Relaxed structures from a DFT study of the etch step CH3F(g) → CH (on 2 Al and 2 Ru) + F (on 1 Al) + 2 H (each on 1 Al and 2 Ru) (CH3F breaking its C-F bond) on bare RuAl(110)

They can include metastable forms and reference structures, such as a clean host or a free molecule. Learned potentials proposed many of the starting structures, and made any amorphous part.

A slab (Al32CFH3Ru32, net moment 0.1 μB), relaxed in r2SCAN+rVV10 with the first 32 atoms held:
69
Lattice="11.9071 0 0 -5.9535 8.4196 0 0 0 22.5" pbc="T T F"
Al 1.488 0 6
Al 4.465 0 6
Al 7.442 0 6
Al 10.419 0 6
Ru 0 2.105 6
Ru 2.977 2.105 6
Ru 5.954 2.105 6
Ru 8.93 2.105 6
Al -1.488 4.21 6
Al 1.488 4.21 6
Al 4.465 4.21 6
Al 7.442 4.21 6
Ru -2.977 6.315 6
Ru 0 6.315 6
Ru 2.977 6.315 6
Ru 5.954 6.315 6
Ru 0 0 8.105
Ru 2.977 0 8.105
Ru 5.954 0 8.105
Ru 8.93 0 8.105
Al -1.488 2.105 8.105
Al 1.488 2.105 8.105
Al 4.465 2.105 8.105
Al 7.442 2.105 8.105
Ru -2.977 4.21 8.105
Ru 0 4.21 8.105
Ru 2.977 4.21 8.105
Ru 5.954 4.21 8.105
Al -4.465 6.315 8.105
Al -1.488 6.315 8.105
Al 1.488 6.315 8.105
Al 4.465 6.315 8.105
Al 1.486 0.002 10.189
Al 4.467 0.002 10.189
Ru -0.003 2.109 10.192
Ru 2.975 2.108 10.192
Ru 5.958 2.109 10.189
Ru 8.93 2.104 10.194
Al -1.491 4.21 10.186
Al 1.499 4.21 10.21
Al 4.453 4.21 10.208
Al 7.446 4.21 10.186
Ru -2.977 6.315 10.195
Ru -0.003 6.31 10.193
Ru 2.977 6.311 10.195
Ru 5.957 6.311 10.192
Al 1.486 8.417 10.189
Al 4.468 8.417 10.189
Ru 0 0.001 12.294
Ru 2.976 0.006 12.289
Ru 5.956 0 12.295
Al 1.483 2.107 12.271
Al 4.472 2.103 12.258
Al 7.444 2.1 12.284
Al 10.415 2.098 12.283
Ru -2.976 4.21 12.296
Ru -0.024 4.21 12.286
Ru 5.975 4.211 12.284
Al -4.462 6.322 12.286
Al -1.492 6.324 12.285
Al 1.484 6.311 12.274
Al 4.47 6.314 12.27
Ru 2.976 8.416 12.287
Ru 2.98 4.207 12.357
F 2.966 4.228 14.798
H 4.964 4.155 15.15
H 4.037 2.667 15.527
C 4.043 3.756 15.577
H 3.885 4.111 16.593

A slab (Al32CFH3Ru32, net moment 0.1 μB), relaxed in r2SCAN+rVV10 with the first 32 atoms held:
69
Lattice="11.9071 0 0 -5.9535 8.4196 0 0 0 22.5" pbc="T T F"
Al 1.488 0 6
Al 4.465 0 6
Al 7.442 0 6
Al 10.419 0 6
Ru 0 2.105 6
Ru 2.977 2.105 6
Ru 5.954 2.105 6
Ru 8.93 2.105 6
Al -1.488 4.21 6
Al 1.488 4.21 6
Al 4.465 4.21 6
Al 7.442 4.21 6
Ru -2.977 6.315 6
Ru 0 6.315 6
Ru 2.977 6.315 6
Ru 5.954 6.315 6
Ru 0 0 8.105
Ru 2.977 0 8.105
Ru 5.954 0 8.105
Ru 8.93 0 8.105
Al -1.488 2.105 8.105
Al 1.488 2.105 8.105
Al 4.465 2.105 8.105
Al 7.442 2.105 8.105
Ru -2.977 4.21 8.105
Ru 0 4.21 8.105
Ru 2.977 4.21 8.105
Ru 5.954 4.21 8.105
Al -4.465 6.315 8.105
Al -1.488 6.315 8.105
Al 1.488 6.315 8.105
Al 4.465 6.315 8.105
Al 1.478 0 10.208
Al 4.468 0 10.186
Al 7.439 0 10.187
Al 10.429 0 10.21
Ru 0 2.101 10.193
Ru 2.98 2.102 10.191
Ru 5.953 2.106 10.194
Ru 8.928 2.101 10.193
Al -1.49 4.207 10.189
Al 1.49 4.208 10.189
Al 4.463 4.212 10.189
Al 7.444 4.211 10.188
Ru -2.973 6.318 10.19
Ru 0 6.314 10.194
Ru 2.974 6.319 10.193
Ru 5.952 6.318 10.193
Ru 2.999 0.001 12.287
Ru 5.951 0 12.296
Ru 8.909 0 12.286
Al 1.493 2.105 12.268
Al 4.466 2.113 12.285
Al 7.438 2.111 12.285
Al 10.417 2.102 12.273
Ru 0 4.208 12.289
Ru 2.977 4.212 12.294
Ru 5.955 4.213 12.287
Ru 8.93 4.208 12.294
Al -4.458 6.313 12.258
Al -1.487 6.308 12.284
Al 1.485 6.31 12.284
Al 4.462 6.316 12.274
Ru -5.95 8.418 12.358
F -0.012 0.021 14.796
H 1.978 0.038 15.196
H -4.824 6.901 15.462
C -4.882 7.983 15.574
H -5.085 8.268 16.604

A slab (Al32CFH3Ru32, net moment 0.1 μB), relaxed in r2SCAN+rVV10 with the first 32 atoms held:
69
Lattice="11.9071 0 0 -5.9535 8.4196 0 0 0 22.5" pbc="T T F"
Al 1.488 0 6
Al 4.465 0 6
Al 7.442 0 6
Al 10.419 0 6
Ru 0 2.105 6
Ru 2.977 2.105 6
Ru 5.954 2.105 6
Ru 8.93 2.105 6
Al -1.488 4.21 6
Al 1.488 4.21 6
Al 4.465 4.21 6
Al 7.442 4.21 6
Ru -2.977 6.315 6
Ru 0 6.315 6
Ru 2.977 6.315 6
Ru 5.954 6.315 6
Ru 0 0 8.105
Ru 2.977 0 8.105
Ru 5.954 0 8.105
Ru 8.93 0 8.105
Al -1.488 2.105 8.105
Al 1.488 2.105 8.105
Al 4.465 2.105 8.105
Al 7.442 2.105 8.105
Ru -2.977 4.21 8.105
Ru 0 4.21 8.105
Ru 2.977 4.21 8.105
Ru 5.954 4.21 8.105
Al -4.465 6.315 8.105
Al -1.488 6.315 8.105
Al 1.488 6.315 8.105
Al 4.465 6.315 8.105
Al 1.486 0.002 10.19
Al 4.467 0.002 10.19
Ru -0.003 2.109 10.192
Ru 2.976 2.107 10.192
Ru 5.958 2.109 10.19
Ru 8.93 2.104 10.194
Al -1.492 4.21 10.186
Al 1.5 4.21 10.21
Al 4.453 4.209 10.208
Al 7.446 4.21 10.184
Ru -2.977 6.315 10.194
Ru -0.003 6.31 10.192
Ru 2.977 6.312 10.195
Ru 5.956 6.31 10.193
Al 1.486 8.416 10.189
Al 4.468 8.417 10.188
Ru 2.978 0.008 12.29
Ru 11.904 0.001 12.295
Al 1.482 2.106 12.271
Al 4.473 2.105 12.258
Al 7.446 2.096 12.282
Al 10.414 2.1 12.283
Ru -0.024 4.211 12.285
Ru 5.979 4.21 12.284
Ru 8.927 4.211 12.295
Al -4.461 6.326 12.285
Al -1.493 6.323 12.284
Al 1.483 6.311 12.272
Al 4.471 6.31 12.271
Ru 0.002 8.417 12.295
Ru 2.978 8.414 12.287
Ru 2.978 4.207 12.359
F 2.939 4.227 14.797
H 4.925 4.103 15.195
H 3.958 2.627 15.515
C 3.985 3.714 15.59
H 3.809 4.052 16.609

A slab (Al32CFH3Ru32), relaxed in r2SCAN+rVV10 with the first 32 atoms held:
69
Lattice="11.9071 0 0 -5.9535 8.4196 0 0 0 22.5" pbc="T T F"
Al 1.488 0 6
Al 4.465 0 6
Al 7.442 0 6
Al 10.419 0 6
Ru 0 2.105 6
Ru 2.977 2.105 6
Ru 5.954 2.105 6
Ru 8.93 2.105 6
Al -1.488 4.21 6
Al 1.488 4.21 6
Al 4.465 4.21 6
Al 7.442 4.21 6
Ru -2.977 6.315 6
Ru 0 6.315 6
Ru 2.977 6.315 6
Ru 5.954 6.315 6
Ru 0 0 8.105
Ru 2.977 0 8.105
Ru 5.954 0 8.105
Ru 8.93 0 8.105
Al -1.488 2.105 8.105
Al 1.488 2.105 8.105
Al 4.465 2.105 8.105
Al 7.442 2.105 8.105
Ru -2.977 4.21 8.105
Ru 0 4.21 8.105
Ru 2.977 4.21 8.105
Ru 5.954 4.21 8.105
Al -4.465 6.315 8.105
Al -1.488 6.315 8.105
Al 1.488 6.315 8.105
Al 4.465 6.315 8.105
Al 1.486 0.002 10.188
Al 4.467 0.002 10.189
Ru -0.003 2.108 10.192
Ru 2.977 2.109 10.194
Ru 5.957 2.109 10.193
Ru 8.93 2.104 10.195
Al -1.492 4.209 10.186
Al 1.5 4.21 10.208
Al 4.454 4.209 10.208
Al 7.445 4.21 10.186
Ru -2.977 6.315 10.194
Ru -0.004 6.311 10.19
Ru 2.978 6.312 10.193
Ru 5.956 6.31 10.192
Al 1.486 8.417 10.188
Al 4.468 8.417 10.189
Ru 0 -0.001 12.294
Ru 2.977 0.002 12.288
Ru 5.954 0 12.294
Al 1.484 2.107 12.268
Al 4.469 2.105 12.273
Al 7.445 2.099 12.285
Al 10.415 2.097 12.285
Ru -2.976 4.21 12.296
Ru -0.021 4.208 12.286
Ru 5.974 4.21 12.286
Al -4.462 6.32 12.284
Al -1.49 6.32 12.284
Al 1.482 6.314 12.259
Al 4.47 6.315 12.273
Ru 2.975 8.415 12.288
Ru 2.978 4.211 12.356
F 3 4.198 14.791
H 1.003 4.109 15.138
C 1.89 4.568 15.577
H 1.812 5.654 15.555
H 2.074 4.201 16.585

A slab (Al32CFH3Ru32, net moment 0.1 μB), relaxed in r2SCAN+rVV10 with the first 32 atoms held:
69
Lattice="11.9071 0 0 -5.9535 8.4196 0 0 0 22.5" pbc="T T F"
Al 1.488 0 6
Al 4.465 0 6
Al 7.442 0 6
Al 10.419 0 6
Ru 0 2.105 6
Ru 2.977 2.105 6
Ru 5.954 2.105 6
Ru 8.93 2.105 6
Al -1.488 4.21 6
Al 1.488 4.21 6
Al 4.465 4.21 6
Al 7.442 4.21 6
Ru -2.977 6.315 6
Ru 0 6.315 6
Ru 2.977 6.315 6
Ru 5.954 6.315 6
Ru 0 0 8.105
Ru 2.977 0 8.105
Ru 5.954 0 8.105
Ru 8.93 0 8.105
Al -1.488 2.105 8.105
Al 1.488 2.105 8.105
Al 4.465 2.105 8.105
Al 7.442 2.105 8.105
Ru -2.977 4.21 8.105
Ru 0 4.21 8.105
Ru 2.977 4.21 8.105
Ru 5.954 4.21 8.105
Al -4.465 6.315 8.105
Al -1.488 6.315 8.105
Al 1.488 6.315 8.105
Al 4.465 6.315 8.105
Al 1.491 0 10.187
Al 4.462 0 10.185
Al 7.453 0 10.21
Al 10.407 0 10.207
Ru 0.004 2.102 10.191
Ru 2.977 2.105 10.194
Ru 5.951 2.1 10.192
Ru 8.929 2.102 10.193
Al -1.486 4.208 10.189
Al 1.486 4.212 10.189
Al 4.467 4.212 10.19
Al 7.439 4.207 10.188
Ru -2.977 6.314 10.194
Ru -0.003 6.319 10.193
Ru 2.975 6.318 10.193
Ru 5.957 6.318 10.19
Ru 0.018 0.001 12.286
Ru 2.979 0 12.295
Ru 5.931 0 12.286
Al -1.483 2.108 12.263
Al 1.491 2.11 12.285
Al 4.462 2.115 12.285
Al 7.439 2.1 12.272
Ru 0.001 4.21 12.295
Ru 2.974 4.214 12.289
Ru 5.957 4.209 12.294
Ru 8.928 4.207 12.287
Al -4.463 6.312 12.284
Al -1.492 6.307 12.285
Al 1.484 6.318 12.274
Al 4.471 6.31 12.261
Ru 2.982 8.417 12.356
F 8.96 0.072 14.798
H 10.973 0.148 15.06
H 4.198 7.079 15.633
C 4.141 8.164 15.568
H 9.958 0.198 16.548
